hexagonal Rb$_2$KAs [No. 194] by SevenNet-0 (machine-learned potential) -> atomic volume 42 Å^3/atom
rhombohedral Si$_7$CGe$_6$ [No. 146] by HSE06 -> theoretical largest gap near E$_F$ 1.185 eV, theoretical HOMO-LUMO gap 1.185 eV
InBi2Te4 [R-3m] by rVV10 -> minimum optical phonon frequency ω$_{min}$ at the Γ point (imaginary modes negative) 30.01 cm⁻¹
Mn2Al3Si2 [Cm] by PBEsol -> magnetic moment per atom 0.0 Bohr magnetons per atom
trigonal BaIrPtO$_6$ [No. 149], neutral interstitial Ba, 27-atom cell by r2SCAN -> cell spin magnetic moment 6.923 Bohr magnetons, highest spin magnetic moment among all atomic sites 0.943 Bohr magnetons
monoclinic Sc$_4$GeAsTe$_2$ [No. 10], substitutional Al on the As site, 1 in 4 by r2SCAN -> density of states N(E) averaged over approximately E$_F$ ± 0.4 eV 0.293 states/eV per atom
tetragonal SrMg$_2$AuGa [No. 107], (100)-oriented surface, 8.9 Å film by HSE06 -> work function Φ 3.4 eV
inverse perovskite Ba$_3$PbO by HSE06 -> speed of sound (longitudinal, polycrystalline) 3.408 km/s, aggregate shear-wave velocity V$_S$ 2.066 km/s, θ$_D$ from the mean sound velocity 211.9 K
tetragonal AgCu$_2$MnSe$_4$ [No. 121], substitutional S on the Se site, 6.25% S by SOGGA -> density of states N(E) averaged over approximately E$_F$ ± 0.4 eV 0.519 states/eV per atom, near-E$_F$ spin polarization 46.11 %, cell spin magnetic moment 8.223 Bohr magnetons, highest spin magnetic moment among all atomic sites 2.679 Bohr magnetons
orthorhombic Cs$_2$AgCuO$_4$ [No. 38] by HSE06 -> lattice parameter a 5.695 Å, unit-cell parameter b 5.296 Å, lattice parameter c 12.42 Å, ρ 4.443 g/cm3, average distance from each atom to its closest neighbor 2.126 Å, minimum distance between any two atoms 1.823 Å
orthorhombic YTiNO$_2$ [No. 24], substitutional C on the N site, 1 in 8 by r2SCAN+D3(BJ)-ATM -> cell spin magnetic moment 1 Bohr magnetons, highest spin magnetic moment among all atomic sites 0.403 Bohr magnetons
cubic NbW$_3$ [No. 225], neutral Nb-on-W antisite defect (next to 4 Nb and 4 W), 32-atom cell, W-rich by LAK (remark: doubtful: it includes the strain energy of another functional's geometry) -> E$_f$ 0.2 eV